At the DFT (PBEsol) level, RuAlGa in Fdd2 (remark: doubtful: two programs disagree under PBEsol) shows a mixing energy relative to RuAl2 and RuGa2 in the Fddd structure of -9.636 meV/atom.
At the HSE06 hybrid DFT level, ordered RuAl0.5Ga1.5 in C2, monoclinic (remark: doubtful: two programs disagree under PBEsol) shows a mixing energy relative to RuAl2 and RuGa2 in the Fddd structure of -5.062 meV/atom.
According to r2SCAN meta-GGA, ordered RuAl1.5Ga0.5 in C2, monoclinic (remark: doubtful: two programs disagree under PBEsol) has a mixing energy relative to RuAl2 and RuGa2 in the Fddd structure of -4.645 meV/atom.